Simulation summary

DFT (r2SCAN) gives Cr substituting for Ta in β-TaNO (P21/c) (1 in 8) a ΔE_sub of 4.91 eV.
optB88-vdW gives Mg at the Ta position in TaB2 (tantalum diboride) (P-3m1, #164) (1 in 18) (remark: doubtful: it includes the strain energy of another functional's geometry) a ΔE_sub of 0.58 eV.
DFT (r2SCAN) gives Al at the Ga position (site 1 of 3) in Sr2Ir3AuGa4 (C222, #21) (1 in 12) a ΔE_sub of -0.36 eV.
DFT (LDA) predicts that B at the C position in Ta3Al2C (P4132, #213) (1 in 4) has a ΔE_sub of 0.61 eV.
DFT (r2SCAN) predicts that Na at the Ge position (site 2 of 2) in Ge3N4 (trigermanium tetranitride) (P31c, #159) (1 in 12) has a ΔE_sub of 6.31 eV.
DFT (PBEsol) predicts that Te at the Se position (next to 1 Cu and 1 Nb) in KCu2NbSe4 (Pm, #6) (1 in 16) has a ΔE_sub of 0.65 eV.
MACE-MPA-0 (machine-learned potential) gives Cd at the Ge position in orthorhombic copper germanium selenide (1 in 5) a ΔE_sub of -0.31 eV.
DFT (PBEsol) gives Au at the Rh position in Rh3Co (P63/mmc, #194) (1 in 18) (remark: doubtful: two programs disagree under PBEsol) a ΔE_sub of 0.62 eV.
DFT (r2SCAN) gives As substituting for Al (site 2 of 2) in D022 TaAl3 (I4/mmm) (1 in 27) a ΔE_sub of 1.42 eV.
r²SCAN+rVV10 predicts that Rh at the Co position in Sc3CoIn (P63/mmc, #194) (1 in 6) has a ΔE_sub of -1.11 eV.
AM05 gives Cu at the Cd position in Cd2MnSbO6 (C2/m, #12) (1 in 8) (remark: not the ground state; doubtful: it includes the strain energy of another functional's geometry) a ΔE_sub of 2.26 eV.
DFT (r2SCAN) predicts that Pb at the Ga position (site 5 of 7) in Ga7As3Sb4 (Cm, #8) (1 in 21) has a ΔE_sub of 1.59 eV.